Computed values

DFT-r2SCAN run on CaCoP (Pnma) finished: atomic volume = 18.2 A^3/atom
DFT-r2SCAN run on Sr2CoTaO6 (Cm) finished: atomic volume = 12.4 A^3/atom
DFT-r2SCAN run on CuBe11Se12 (111) surface (Fdd2) finished: surface energy σ = 0.11 J m-2
DFT-r2SCAN run on HfTiPbN (P-6m2), (0001) surface finished: E_vac − E_F = 4.72 eV
DFT-r2SCAN run on KTaSiO5 (C2/c) finished: density = 5.23 g cm⁻³, E_hull (compound itself excluded from the hull) = 57 meV per atom, atomization energy per atom = 6.39 eV per atom
DFT-r2SCAN run on Cs2PbHf2O6 (P2_1) finished: atomic volume = 18.9 A^3/atom
r2SCAN+U+rVV10 run on Ni6Ta2Mo2O17 (R32) finished: atomic volume = 11.7 A^3/atom
r2SCAN+rVV10 run on Ba5Sn3O (I4/mcm) finished: shear modulus = 16 GPa, Young's modulus (Y) = 39 GPa
r2SCAN+U+rVV10 run on CuSiO3 (copper metasilicate) (P4/m), (100) surface finished: valence band maximum below the vacuum level = 6.80 eV
DFT-r2SCAN run on L12 FePd3 (110) surface (Pm-3m) finished: surface energy σ = 1.86 J m-2
r2SCAN+U+rVV10 run on NaCuO2 (sodium cuprate(III)) (Pmmn) finished: shear modulus = 54 GPa, Young's modulus (Y) = 134 GPa
r2SCAN+rVV10 run on ZnAu3O4 (R-3m) finished: shear modulus = 16 GPa, Young's modulus (Y) = 46 GPa